Computed values

When an O atom (bonded to 2 In and 1 Ga; 3.82 Å from the defect) at interstitial H (charge -1; as a hydroxyl; nearest metals Zn at 2.3 Å, Zn at 2.6 Å, In at 2.9 Å, In at 3.0 Å and In at 3.3 Å) in low-density amorphous InGaZnO₄ (5.24 g/cm³) is calculated with r2SCAN meta-GGA (remark: not checked against measurements; a learned potential made the glass; metals trap two of the electrons, and in HSE06 such forms are almost never as stable as charge +1; without the cell's charged background, about 0.2 eV higher per unit of positive charge; with the core hole its sign may differ), the initial-state ΔBE(O 1s) vs. the O mean in the defect-free film is -0.61 eV and the defect-induced initial-state shift in the O 1s binding energy of the same atom is 0.07 eV.